First-principles data

Compound & Symmetry & Case & lab value & Functional & Calculated bandgap [eV] \\
\hline
orthorhombic AlIn$_{3}$NSb$_{3}$ & Amm2 & +3% [010]/[001] shear strain & - & DFT (LDA) & 0.00 \\
monoclinic MgCa$_{2}$Se$_{3}$ & Cc & - & - & DFT-r2SCAN & 3.50 \\
orthorhombic GeSe$_{2}$ & C222$_{1}$ & constrained to the SiSe$_{2}$ lattice & unstrained GeSe2 (amorphous): optical gap = 2.25 eV & DFT-HSE06 & 2.22 \\
rhombohedral Bi$_{2}$Al$_{5}$As$_{2}$Sb & R3m & - & - & DFT-HSE06 & 0.59 \\
rhombohedral GaAlMg$_{3}$S$_{6}$ & R3m & - & - & r2SCAN+D4 & 0.77 \\
orthorhombic SnPb$_{3}$S$_{2}$Se$_{2}$ & Cmmm & - & - & DFT-HSE06 & 0.20 \\
ScLaPt2Al2 & P-3m1 & - & - & DFT-HSE06 & 0.00 \\
SiO2 & P6322 & - & SiO2 (phase not stated): band gap = 9.0 eV (300 K) & rev-vdW-DF2 & 6.01 \\
orthorhombic Ni$_{2}$Sc$_{2}$Ge & Immm & under biaxial strain of +3% in the (010) plane & - & HSE03 & 0.00 \\
FrRbK2OI2 & I4mm & - & - & r2SCAN+D3(BJ)-ATM & 1.70 \\
Al4Sb3Se & Pmm2 & - & - & r2SCAN-L & 0.00 \\
hexagonal SnRu & P6$_{3}$/mmc & - & - & DFT-r2SCAN & 0.00 \\
rhombohedral AlGa$_{3}$P$_{3}$Sb & R3m & - & - & DFT-HSE06 & 1.17 \\
triclinic SO$_{2}$ & P1 & - & - & HSE06+D3 & 4.54 \\
tetragonal ZnAu$_{2}$SiTe$_{4}$ & I$\bar{4}$ & - & - & GW (G0W0 from r2SCAN) & 0.57 \\
Ca4AsSe2Cl & I4/mmm & - & - & DFT-HSE06 & 2.30 \\